DFT results

| Compound | System | Theory | Remark | Average formation energy per adsorbate at a coverage of 16.5 nm⁻², relative to gas-phase N2 [eV] |
|---|---|---|---|---|
| adsorbed layer of N atoms on Ni(111) | 0.85 nm² surface supercell | rev-vdW-DF2 | not checked against measurements; at best metastable in rev-vdW-DF2; lies above a mixture of thinner and denser layers in rev-vdW-DF2 | 1.06 |